Computed values

Q: What does transition-state theory on r2SCAN+rVV10 give for the reaction O-[C3H9Si]* + MoO2Cl2 → O-MoOCl2(O[C3H9Si])* at a full inhibitor layer of (dimethylamino)trimethylsilane (bound by SiMe3(NMe2) + H* → SiC3H9* + C2H7N; 0.7 per nm²) on methylated amorphous SiO2 (a model of SiOCH), with 2.8 Si-CH3 and 1.4 OH per nm² (1.45 nm² cell, gas at 10 Pa) (remark: not checked against measurements; one patch of a glass that a learned potential made; the slab may have a lower form; with estimated vibrations)?
A: The log10 of the prefactor of the reaction from the adsorbed state in s⁻¹ (400 °C) is 10.7 and the log10 of the rate constant of the reaction from the adsorbed state in s⁻¹ (400 °C) is 0.1.